DFT results

We ran rSCAN on NiCoSi₂ (space group P2₁, no. 4) and found that its DOS within ~0.2 eV of EF is 0.389 states/eV per atom. We ran r2SCAN on Hg₂Sn₂SeTe₃ (space group R3̄m, no. 166) and found that its ρ_calc is 7.913 g/cm³, its average nearest-neighbor distance ⟨dNN⟩ is 3.024 Å, its lattice constant a is 4.338 Å, its lattice constant c is 42.51 Å and its average nearest-neighbor distance at the 6-coordinate Sn site is 3.113 Å.